Calculated properties

1. GaB4AsSb4 (#8): DFT (r2SCAN) heat of formation 0.26 eV atom⁻¹
2. In2Al5As6Bi (R3m): DFT (r2SCAN) heat of formation -0.43 eV atom⁻¹